Crystal & Case & Method & Remark & Vertical offset of H above the highest atoms of the clean substrate [Å] & H off-centering distance [Å] & Nearest-neighbor H–Ni distance [Å] & Nearest-neighbor H–Al distance [Å] & Bader effective charge of H [e] & Maximum host-atom displacement [Å] \\
\hline
H_Al defect in the topmost plane of the Al-terminated (100) surface of NiAl & H against the vacancy wall, formation of the vacancy counted & rev-vdW-DF2 & metastable, as the impurity lies lower away from the site & -0.37 & 1.18 & 1.66 & 1.94 & -0.36 & 0.14 \\